[HSE06] BInN₂ (space group P4̄m2), -0.75% biaxial strain in the (110) plane: calculated lowest direct band-gap energy E_dir = 2.026 eV
[N12-SX] Cl₆CsGaSn (space group P312): calculated lowest direct band-gap energy E_dir = 4.071 eV
[DD-RSH-CAM] I₆LaNa₂Tl (space group R3), at 1 GPa: calculated lowest direct band-gap energy E_dir = 4.716 eV
[AM05] NbS₄Sc (space group P2/c): calculated lowest direct band-gap energy E_dir = 0.267 eV